Computed values

Nb<sub>2</sub>Si<sub>10</sub>TaW<sub>2</sub> (Fmmm, #69), (010) face, 8.0 Å film / vdW-DF2 / DOS near E<sub>F</sub> (about ±0.2 eV): 0.524 states/eV per atom
Fe (R-3m, #166), (0001) face, 7.7 Å film / hybrid DFT (HSE06) / DOS near E<sub>F</sub> (about ±0.2 eV): 0.400 states/eV per atom / degree of spin polarisation around E<sub>F</sub>: -44.14 % / largest local magnetic moment (spin contribution): 3.019 Bohr magnetons
CoAg3Zn4 (P4/mmm), (110) surface, 6.0 Å film / DFT-PBEsol (remark: doubtful) / DOS near E<sub>F</sub> (about ±0.2 eV): 0.558 states/eV per atom
Ge<sub>2</sub>Pd<sub>3</sub>SiTi<sub>3</sub>, (10-10) slab, about 11 Å thick (on the ordered crystal's own axes) / hybrid DFT (HSE06) / DOS near E<sub>F</sub> (about ±0.2 eV): 0.455 states/eV per atom